Crystal; Case; Theory; Result
pristine Pt(111); S atom (bonded to H and C, and to Pt of the surface) of intact adsorbed EtSH, areal coverage of 0.94 per square nanometer; r2SCAN+rVV10; "r(S-H) 1.35 Å; r(S-C) 1.84 Å; adsorbate–surface S–Pt bond length 2.27 Å; height z (z = 0 at the top heavy atom of the adsorbate-free surface) 2.4 Å"
clean Ge(100)-p(2×2) with buckled dimers; S atom (bonded to H and C, and to Ge of the surface) of intact adsorbed BuSH, areal coverage of 0.78 per square nanometer; r2SCAN+rVV10; "r(S-H) 1.35 Å; r(S-C) 1.82 Å; adsorbate–surface S–Ge bond length 2.47 Å; height z (z = 0 at the top heavy atom of the adsorbate-free surface) 1.7 Å"